Calculated properties

amorphous In-Zn oxide (In:Zn = 1:3), O atom (neighbours Zn at 1.87 Å (which has 4 O), Zn at 1.88 Å (4 O), Zn at 1.93 Å (4 O); 2.94 Å from the defect) at an O vacancy (charge 0; the missing O was bonded to 2 In and 1 Zn; nearest metals In at 2.0 Å, In at 2.1 Å, Zn at 2.6 Å, Zn at 2.8 Å and Zn at 3.4 Å) | HSE06 ΔSCF on r2SCAN geometries (remark: not checked against measurements; a learned potential made the glass; it may ionize in a larger cell) | O 1s chemical shift in binding energy, referenced to the average of all O sites in the defect-free film -0.53 eV
tetragonal Mg1 Se2 Zn1 in P-4m2, no. 115, B-for-Zn substitution, alloy with an ordered atomic arrangement | DD-RSH-CAM (remark: this method missed its lab check) | ε(+/-) − E_v 3.38 eV | E_c − ε(+/-) 0.37 eV
gas-phase ligand exchange between Ni(acac)2 and SiH2I2 yielding Ni(acac)I and SiH2IOC(CH3)(CHC(CH3)(O)), acac: acetylacetonate | PBE0-D3(BJ)//ωB97X-D3(BJ) (remark: not checked against measurements; the saddle lies below the separated products; a ground state's spin is unsure) | activation enthalpy at 298 K relative to the separated reactants on the triplet surface 8.3 kJ mol⁻¹
hydroxylated wurtzite ZnO(0001), with 5.6 bridging OH per nm², reaction O-H* + Zn(iPr)2 → O-Zn(iPr)* + C3H8 (first ligand exchange), 1.08 nm² cell | transition-state theory on r2SCAN+rVV10 (remark: this method missed its lab check on barriers; a barrierless path may exist; a lower path may exist; the polar slab has an unscreened field) | log10 of the rate constant in s⁻¹ from the adsorbed state at 100 °C 7.6 | log10 of the rate constant in s⁻¹ from the adsorbed state at 200 °C 8.7 | log10 of the rate constant in s⁻¹ from the adsorbed state at 300 °C 9.5 | log10 of the rate constant in s⁻¹ from the adsorbed state at 400 °C 10.0
CuAu-I ordered InGaAs2, Ta-for-Ga substitution, total magnetization (μB): 0 for q = +2, 1 for q = +1 | DFT-HSE06 (remark: such barriers missed their lab check, and real ones can be far lower) | classical electron-capture energy barrier from the crossing of the configuration-coordinate curves, initial charge +2 0.28 eV | non-radiative electron-capture barrier by Marcus theory, starting from charge state +2 0.28 eV | height of the crossing point above the initial-state minimum in the configuration coordinate diagram, hole capture at q = +1 0.00 eV | Marcus barrier for hole capture in charge state +1 0.00 eV
SiH2I2(ads) → SiHI2(ads) + H(ads) on Si-terminated IrSi(011), axes b < a < c, at an Ir precoverage of 19.1 nm⁻², surface cell area 1.57 nm² | rev-vdW-DF2 (remark: the saddle has no imaginary mode on a rigid slab; the surface itself rearranges) | r(Si···H) of the scissile bond in the transition structure 1.60 angstrom | Q_ads^TS (Bader, net) 0.33 e | ZPVE correction to the forward barrier height -0.06 eV
non-crystalline In–Ga–Zn oxide with [In]:[Ga]:[Zn] = 4:1:1, O atom (bonded to 2 In, 1 Ga and 1 Zn; 3.01 Å from the defect) at an O vacancy (charge +2; the missing O was bonded to 4 In; nearest metals In at 2.2 Å, In at 2.4 Å, In at 2.5 Å, In at 2.7 Å and In at 3.6 Å) | DFT-r2SCAN (remark: such values missed their lab check; a learned potential made the glass) | C_Q (e²qQ/h) of ¹⁷O 2.79 MHz | quadrupolar asymmetry 0.82
low-density amorphous InGaZnO4 (5.24 g/cm³), O atom (neighbours Ga at 1.88 Å (which has 4 O), In at 2.10 Å (6 O), Zn at 2.22 Å (5 O), In at 2.36 Å (5 O); 2.82 Å from the defect) at an O vacancy (charge +2; the missing O was bonded to 1 In, 1 Ga and 2 Zn; nearest metals In at 2.3 Å, Zn at 2.4 Å, Zn at 2.5 Å, Ga at 2.8 Å and Zn at 3.4 Å), 1 eV smearing, energy calibration from the experimental ZnO peak position | r2SCAN with a full core hole (remark: not checked against measurements; a learned potential made the glass) | X-ray absorption cross-section σ at O K-edge peak 1 of 3 1.00 Mb | O K-edge absorption cross section at the 2nd of 3 peaks 0.74 Mb | peak absorption cross section σ_peak at the oxygen K edge (3rd peak out of 3) 0.42 Mb
Pca2₁ HfO2 with 6.25% Y on cation sites, compensated by vacancies on 1.56% of O sites, uniform switching through the tetragonal structure, (111) film, ε_biax = +1%, one quasirandom Hf30Y2O63 cell | DFT (LDA) (remark: the same calculation in r2SCAN+rVV10 missed its lab check; the tetragonal structure is distorted; real films switch at far lower fields) | forward intrinsic coercive field (maximum-slope estimate from the switching path) 13.9 MV/cm | backward-switching intrinsic E_c, from the steepest gradient of the energy–polarization path 11.6 MV/cm
rutile (titanium dioxide), Pd-for-Ti substitution, charge +2, spin 1, about Cs symmetry, nucleus: O with 3 Ti at 1.91 to 2.10 Å, 2.7 Å from the atom with the most spin | DFT-HSE06 (remark: a lower, rearranged state exists) | p-projected spin magnetization within the atom's PAW sphere 0.060 electrons
rearranged form of bare monoclinic HfO2(001), then modified (added HCl: 0.9 per nm²), recoil ejection of Cl from the surface, 1.06 nm² slab at 0 K, Cl launched along the outward normal from 0.86 Å below the top atom, 2 bonds to substrate Hf | RPBE on r2SCAN geometries (remark: not checked against measurements) | frozen-geometry removal energy E_rem of neutral Cl 5.30 eV
AlAs (F-43m) with Cd on 6.25% of the Al sites (1.4×10²¹ cm⁻³), periodic array of neutral dopants, at the undoped r2SCAN lattice, no spin-orbit coupling | HSE06 on r2SCAN geometries (remark: not checked against measurements) | E_V(doped) − E_V(undoped) with the host cores aligned 0.210 eV | Bloch spectral weight of the VB edge 84 % | Cd contribution to the valence band maximum 5.9 % | CBM energy of the doped crystal relative to the pristine CBM, after alignment at the host cores 0.095 eV | CBM spectral weight 97 % | Cd character of the CBM 3.1 %
non-crystalline SiO2 bearing 4.1 fluorine atoms per nm², etch step (*O)3SiF + HCl(g) → (*O)2SiClF + *OH (HCl breaking the Si-O back bond), 1.45 nm² slab cell, reaction at the Si with starting bonds of 1.56 Å to F and 1.61, 1.62 and 1.64 Å to O, of which the 1.64 Å one is cleaved | transition-state theory on rev-vdW-DF2//r2SCAN+rVV10 (remark: r2SCAN+rVV10 missed its lab check on barriers; one patch of a glass that a learned potential made; one site of one small amorphous model; the surface is metastable, as it has a lower form) | base-10 logarithm of the reaction rate in s⁻¹ per unoccupied site, starting from the gaseous reactant at 1 Torr and 25 °C -17.8 | base-10 logarithm of the reaction rate in s⁻¹ per unoccupied site, starting from the gaseous reactant at 1 Torr and 250 °C -9.2 | base-10 logarithm of the reaction rate in s⁻¹ per unoccupied site, starting from the gaseous reactant at 1 Torr and 600 °C -4.5 | log10 of the rate constant in s⁻¹ for reaction from the adsorbed state at 25 °C -12.8 | log10 of the rate constant in s⁻¹ for reaction from the adsorbed state at 250 °C -2.6 | log10 of the rate constant in s⁻¹ for reaction from the adsorbed state at 600 °C 2.7
cubic boron nitride in F-43m, no. 216, H interstitial paired with a H interstitial, charge +1, spin 1/2, about C3v symmetry, nucleus: N with 1 H at 0.98 Å and 3 B at 1.54 Å, 3.71 Å from the atom with the most spin | DFT-HSE06 (remark: this charge is never the stable one) | p-projected spin magnetization within the atom's PAW sphere 0.016 electrons
diamond cubic Si in Fd-3m, B on Si's site next to S on Si's site, net spin 0 μB at charge +1 and 1 μB at charge 0 | DD-r2SCAN | ε(+/0) − E_v 0.76 eV | E_c − ε(+/0) 0.38 eV
gaseous RhOCl, name: chlorooxorhodium | binary-encounter-Bethe (BEB) theory on G0W0 levels//ωB97X-D3(BJ) (remark: not checked against measurements) | Maxwellian EII rate coefficient at kT_e = 2 eV 2.5e-16 m³/s | Maxwellian EII rate coefficient at kT_e = 3 eV 2.1e-15 m³/s | Maxwellian EII rate coefficient at kT_e = 5 eV 1.4e-14 m³/s | Maxwellian EII rate coefficient at kT_e = 10 eV 7.3e-14 m³/s
interstitial H in amorphous In-Ge oxide (In:Ge = 5:1), mean over sites | HISS (remark: a learned potential made the glass; not checked against measurements; some of its traps are shallow in r2SCAN, and may ionise in a larger cell) | energy of a hydroxyl group with two neighbouring trapped electrons, referenced to the hydride (net charge -1) -0.61 eV
tetragonal Al3 Ru2 in I4/mmm, no. 139, Os2Al3-type, (010)[100] shear, other stress components relaxed | DFT-r2SCAN (remark: past the first instability in r2SCAN) | energy increase ΔE relative to the unsheared crystal at 35% shear strain 587.4 meV/atom
amorphous In-Zn-O with In:Zn = 1:2, O atom (bonded to 2 In and 2 Zn; 3.02 Å from the defect) at an O vacancy (charge +2; the missing O was bonded to 3 In and 1 Zn; nearest metals In at 2.2 Å, Zn at 2.2 Å, In at 2.5 Å, In at 2.5 Å and Zn at 3.2 Å) | LAK on r2SCAN geometries (remark: such values missed their lab check; a learned potential made the glass; includes a lasting rearrangement of the glass) | C_Q (e²qQ/h) of ¹⁷O -3.77 MHz
Sr,W-codoped polar orthorhombic HfO2 (Pca2₁) with 6.25% Sr and 6.25% W on the cation sites, zero stress, single Hf28Sr2W2O64 SQS, single domain, axis 1 ∥ long axis, axis 3 ∥ P (fluorite reference) | DFT (LDA) (remark: not checked against measurements) | 33 component of the piezoelectric strain tensor d -3.1 pm/V | 31 component of the piezoelectric strain tensor d -2.4 pm/V | 32 component of the piezoelectric strain tensor d -1.4 pm/V | 15 component of the piezoelectric strain tensor d -1.6 pm/V | 24 component of the piezoelectric strain tensor d 8.6 pm/V | d33,f piezo coefficient of a clamped thin film (c-axis direction) -4.42 pm/V
Ge(111) with a single hydrogen atom chemisorbed on each first-layer germanium atom, etch step (*Ge)2GeH2 + H(g) → (*Ge)GeH3 + *Ge• (H• breaking the Ge-Ge back bond; once the site has reacted with 1 H2), 1.25 nm² surface cell | RPBE//r2SCAN+rVV10 (remark: not checked against measurements; includes the relief of any strain from the step before) | ΔE (separated reactants → product) -1.33 eV
tetragonal tantalum phosphide in I4_1md, no. 109, self-supporting film (orientation (001), thickness 1.14 nm), 8 atomic layers thick, inequivalent surfaces, Ta-terminated top covered by an ordered nitrogen overlayer at 9 atoms nm⁻², T = 300 K, current ∥ the less conductive in-plane ⟨100⟩ axis | PBEsol on rescaled r2SCAN geometries (remark: not checked against measurements; for the clean film: functionals differ widely on its moments) | G_bal/G_bal,clean along the same crystal direction 0.785
NiCp(NO) adsorbed on Ni-terminated δ-Ni2Si(100) (axes b < a < c) precovered with 2.9 N(CH3)2 per nm², surface cell area 1.05 nm² | r2SCAN+rVV10//rev-vdW-DF2 (remark: the same calculation in rev-vdW-DF2 missed its lab check on clean surfaces; the layer rearranges into a higher form than its reference, and a lower one may exist; an adsorbate's ring lies on the surface, and has nearly left its metal) | binding energy to the surface (negative if bound) -2.50 eV | shift in adsorption energy vs. the clean surface (positive if weaker) 0.77 eV
aqueous [Ru(C2H3N3)2(OH)(H2O)3]²⁺ ion, octahedral, doublet, ligand bound by 2 ring N, protonated at ring N ×2; ligand, in any protonation state: 1,2,4-triazole | B3LYP-D4/C-PCM with no outer waters | shortest bond length from Ru to the ligand's ring N 2.019 Å | longest bond length from Ru to the ligand's ring N 2.031 Å | Ru–OH bond length 1.922 angstrom | shortest Ru–O(water) distance 2.115 angstrom | greatest ruthenium–oxygen bond length to an aqua ligand 2.146 angstrom
dissociation of adsorbed Si2H6 into SiH3SiH2* and H* on Si-terminated NiSi2(111) bearing 1.7 PF3 per nm², surface cell area 1.15 nm² | optB88-vdW//rev-vdW-DF2 (remark: the same calculation in rev-vdW-DF2 missed its lab check on clean surfaces' barriers; an adsorbed state may be short-lived) | E_a,rev (from separately adsorbed products) 1.43 eV
gaseous Se(OMe)2, name: dimethoxoselenium | binary-encounter-Bethe (BEB) theory on G0W0 levels//ωB97X-D3(BJ) (remark: not checked against measurements) | total ionisation cross section σ_ion for 70 eV electrons 13.6 Å² | total ionisation cross section σ_ion for 100 eV electrons 13.4 Å² | total ionisation cross section σ_ion for 200 eV electrons 10.8 Å² | total ionisation cross section σ_ion for 500 eV electrons 6.39 Å² | total ionisation cross section σ_ion for 1000 eV electrons 3.89 Å²
free-standing (111) slab of polar orthorhombic (Pca21) ZrO2 with 6 cation layers, 1×2 slab, polar c axis, OH⁻ and H⁺ adsorbed on the positive and negative faces respectively (2 each), 2 Al-for-Zr substitution and 1 O vacancy, counts per 92 Å² cell, dopants mid-slab | LDA on r2SCAN+rVV10 geometries (remark: not checked against measurements; sensitive to the arrangement of H; its sign can depend on which middle layer the dopants took) | doping-induced shift of the vacuum level at the positive polar face relative to that at the negative polar face 0.13 eV
cubic triniobium aluminide in Pm-3n, no. 223, Cl at a vacancy of Nb near Nb on Al's site | PBEsol + defect scattering theory (remark: not checked against measurements; the lattice has imaginary phonons in one or more functionals; may not be converged with the cell's size; may depend on the cell's size) | residual resistivity increase per at.% of defects, dilute limit 54.8 μΩ cm per at.%
fluorinated alpha-Al2O3(0001), 10.2 F/nm², ligand transfer F* + GaCl3 → Cl* + GaFCl2, which hands Cl to a top Al atom (originally bonded to 2 O and 2 F), 1.37 nm² surface cell | RPBE//r2SCAN+rVV10 (remark: r2SCAN+rVV10 missed its lab check on barriers; a higher saddle may lie on the way; the starting site has a lower form) | activation barrier relative to the adsorbed state 0.76 eV | transition state energy with respect to the separated reactants 0.62 eV | activation energy of the reverse reaction, measured from the adsorbed products 0.17 eV
hexagonal gallium nitride, Mn-for-Ga substitution paired with a F-for-N substitution, charge +1, spin 5/2, about Cs symmetry, nucleus: Ga with 4 N at 1.90 to 1.96 Å, 3.24 Å from the atom with the most spin | DD-PBE0 on HSE06 geometries (remark: the isotropic part lacks core polarization) | A_iso(⁶⁹Ga) 10.0 MHz | Ga-69 dipolar hyperfine constant A_dip (A∥ = A_iso + 2A_dip) 0.78 MHz
adsorbed CH2C(O)O on Rh(100) | r2SCAN+rVV10//rev-vdW-DF2 (remark: the same calculation in rev-vdW-DF2 missed its lab check) | formation energy taking CH4(g), H2O(g) and H2(g) as reference states 1.85 eV
Zr_Mo–H_ad defect pair in a free-standing trigonal-prismatic (2H) MoSe2 monolayer | r2SCAN+rVV10 (remark: the same atoms are lower as another defect; such values missed their lab check) | ε(0/-) − E_v 0.55 eV | E_c − ε(0/-) 1.02 eV | vacuum-referenced (0/-1) charge transition level -5.03 eV